Computed values

Compound & Symmetry & Case & Theory & Remark & Result \\
\hline
cubic RhAuCuZn intermetallic & F$\bar{4}$3m, cubic & - & GGA-PBEsol & - & C44 104.3 GPa; isotropic Poisson ratio (VRH) 0.364 \\
L12 Ir$_{3}$V & - & Na substituting for vanadium (Na$_{\mathrm{V}}$), 1/8 substitution & r²SCAN & - & density of states within about 0.4 eV of the Fermi energy 0.607 states/eV per atom \\
orthorhombic copper manganese vanadium oxide (CuMnVO$_{4}$) & Cmcm, orthorhombic & - & PBE0 & not the ground state & calculated largest energy gap near the Fermi level 2.914 eV; calculated HOMO-LUMO energy gap ΔE$_{HL}$ 2.914 eV; maximum spin magnetic moment on a single atom 4.530 μB \\
wolframite-type MgMoO$_{4}$ & - & P substituting for O (P$_{\mathrm{O}}$) (next to 1 Mg and 2 Mo), 12.5% P substitution & r²SCAN & - & length of lattice vector a 4.612 Å; lattice parameter b 6.057 Å; unit-cell parameter c 5.235 Å; mean dopant–neighbour distance over the 3 closest atoms 2.223 Å; relative variation of the volume per atom 10.81 % \\
orthorhombic NiPt$_{2}$AgCu$_{4}$ intermetallic & Pmm2, orthorhombic & - & DFT-LDA & - & density of states within about 0.4 eV of the Fermi energy 0.714 states/eV per atom \\
monoclinic vanadium sulfide (V$_{5}$S$_{8}$) & C2/m, monoclinic & Li substituting for vanadium (Li$_{\mathrm{V}}$) (site 1 of 3), 1/10 substitution & r²SCAN & - & total spin moment per cell 14 μB; maximum spin magnetic moment on a single atom 1.948 μB \\
VOF & P41212 & (001) surface, 6.1 Å film & HSE12 & - & total magnetic moment per atom 0.7 μB per atom \\
Nb3IrPt2 & P4/mmm & (101) surface, 10.9 Å film & PET-OMat-S (machine-learned potential) & - & E$_{surf}$ 2.4 J m-2 \\